Simulation summary

- Ti on In's site near the interface of amorphous HfO2 on amorphous In3GaZn2O8, 0.9 Å into the amorphous In3GaZn2O8 from interface 2, at a site bonded to 6 O: HSE06 (remark: one site in one model; shallow levels aren't counted) stable charge across the gap of amorphous In3GaZn2O8 1 e